Calculated properties

Sc6GeSe5 (space group C2/m) was studied in r2SCAN, where its electric field gradient Vzz at Ge equals 0.25 ×10²¹ V/m², its (Vxx − Vyy)/Vzz at the Ge site equals 0.86, its magnitude of CQ(Ge) equals 1.16 MHz and its highest nuclear quadrupole resonance frequency of germanium equals 0.182 MHz.
Within r2SCAN, Ti8CO4 (space group P-4m2) is found to have a Ti 3d partial density of states at the Fermi level per eV per Ti atom of 1.04, a C 2p partial density of states at the Fermi level per eV per C atom of 0.15 and an O 2p partial density of states at the Fermi level per eV per O atom of 0.090.